| Crystal | Space group | Method | Result |
|---|---|---|---|
| K2NiF4-type FeO<sub>4</sub>Sr<sub>2</sub> | - | r2SCAN+U | C<sub>11</sub> 216 GPa; C<sub>12</sub> 70.4 GPa; C<sub>13</sub> 85.2 GPa; C<sub>33</sub> 226 GPa; C<sub>44</sub> 66.6 GPa; C<sub>66</sub> 83.6 GPa |
| strontium zirconate | P4/mbm | r2SCAN | Zr quadrupolar coupling constant C<sub>Q</sub> (absolute value) 1.61 MHz; maximum zirconium nuclear quadrupole resonance (NQR) frequency 0.484 MHz |
| BiLa<sub>3</sub>Rb<sub>4</sub>S<sub>8</sub> | R-3m | HSE06 | calculated SOC-corrected band gap 2.88 eV |
| BaCaGe<sub>2</sub>Zn<sub>2</sub> | P-3m1 | r2SCAN | reflectivity (450 nm) 43 %; reflectivity (550 nm) 49 %; reflectivity (633 nm) 53 %; reflectivity (650 nm) 54 % |
| thorium tetraboride | P4/mbm | r2SCAN | σ<sub>abs</sub>/V for a small spherical nanoparticle in water at λ = 400–700 nm 18 μm²/μm³; σ<sub>abs</sub>/V for a small spherical nanoparticle in water at λ = 700–1350 nm 7.9 μm²/μm³ |
| Nb<sub>2</sub>Ru<sub>4</sub>Zn<sub>3</sub> | P-3m1 | r2SCAN | colour parameter L* 82; CIE a* 2; b* coordinate in CIELAB colour space -2; chroma in the CIE L*a*b* colour space 3 |
| C<sub>18</sub>H<sub>20</sub>N<sub>4</sub>O<sub>8</sub> | P-1 | r2SCAN+rVV10 | nitrogen 2p occupation number per atom 3.9; band center ε_2p − E<sub>VBM</sub> of occupied N states -6.07 eV |
| Mg3Ga2Al2 | Immm | r2SCAN | average imaginary part of the interband relative permittivity (800–2500 nm) 55 |
| Ba<sub>3</sub>Mg<sub>2</sub>Zn<sub>4</sub> | C2/m | r2SCAN | σ<sub>abs</sub>/V for a small spherical nanoparticle in water at λ = 400–700 nm 34 μm²/μm³; σ<sub>abs</sub>/V for a small spherical nanoparticle in water at λ = 700–1350 nm 4.8 μm²/μm³ |
| Ag<sub>3</sub>Cl<sub>8</sub>Ni | C2/m | HSE06 | calculated band gap 0.75 eV |
| SrCaSn | P63/mmc | r2SCAN | density of states at the Fermi energy including spin-orbit interaction 0.08 per eV per atom |
| AuNNi<sub>3</sub> | Pmmm | r2SCAN | electronic density of states at the Fermi level N(E<sub>F</sub>) 0.58 per eV per atom |
| Ir<sub>3</sub>Sc<sub>2</sub>Y | P4/mmm | r2SCAN | zz component of the Y electric-field-gradient tensor in its principal axis system -4.77 ×10²¹ V/m²; quadrupole asymmetry parameter for yttrium 0.00; zz component of the Sc electric-field-gradient tensor in its principal axis system -0.59 ×10²¹ V/m²; quadrupole asymmetry parameter for scandium 0.00; Sc quadrupolar coupling constant C<sub>Q</sub> (absolute value) 3.13 MHz; maximum scandium nuclear quadrupole resonance (NQR) frequency 0.671 MHz |
| C14H16MnN2O6 | P21/c | r2SCAN+rVV10 shifted to the HSE06 gap | refractive index n along [010] at λ = 589 nm 1.61; 589 nm refractive index along an indicatrix axis inclined at 15° to a 1.72; RI at 589 nm (50° from the c axis) 1.80 |
| MnNbS4 | P2/m | r2SCAN+rVV10 | C<sub>46</sub> -0.9 GPa |
| ClHZn | P2<sub>1</sub>/c | r2SCAN+rVV10 | m<sub>e</sub>* 0.44 m_0 |
| Fe<sub>2</sub>NbRu | F-43m | r2SCAN | interband imaginary permittivity ε″ at 0.5 eV 81; interband imaginary permittivity ε″ at 0.75 eV 69; interband imaginary permittivity ε″ at 1 eV 72; interband imaginary permittivity ε″ at 1.25 eV 40; interband imaginary permittivity ε″ at 1.5 eV 36; interband imaginary permittivity ε″ at 2 eV 26 |
| HfZr6Ti | Amm2 | r2SCAN | ρλ product along the least favorable axis 17.0 ×10⁻¹⁶ Ω m² |
| Au<sub>3</sub>CaGa<sub>2</sub> | P6<sub>3</sub>/mmc | r2SCAN | interband imaginary permittivity ε″ at 3 eV 8.9; interband imaginary permittivity ε″ at 5 eV 5.2 |
| Ge<sub>2</sub>La<sub>6</sub>Se<sub>3</sub>Te | C2/m | r2SCAN+rVV10 | average Bader volume per La atom 23.9 Å^3; average Bader volume per Ge atom 36.8 Å^3; average Bader volume per Te atom 40.4 Å^3; average Bader volume per Se atom 34.7 Å^3 |
| Bi<sub>2</sub>Cs<sub>3</sub>Pb | Ibam | r2SCAN+rVV10 | volume 50.2 A^3/atom |
| C<sub>3</sub>Hf<sub>8</sub>N<sub>3</sub>S<sub>2</sub> | P-3m1 | r2SCAN | electronic density of states at the Fermi level N(E<sub>F</sub>) 0.26 per eV per atom |
| Sc2Ni6Al | P-3m1 | r2SCAN | heat of formation -0.41 eV atom⁻¹ |
| PtIr2Te6 | C2/m | HSE06 | calculated band gap 0.00 eV |